Calculated properties

Calculations on Cr_W in tetragonal WSi2 in I4/mmm, #139 (substitution level 1/9) with GGA-PBE yield a D(E) averaged from about 0.4 eV below to about 0.4 eV above EF of 0.139 states/eV per atom.
Calculations on Sn_As in InAlAs2 in P-3m1, #164 (12.5% Sn-doped) with vdW-DF-C09 yield a D(E) averaged from about 0.4 eV below to about 0.4 eV above EF of 0.363 states/eV per atom.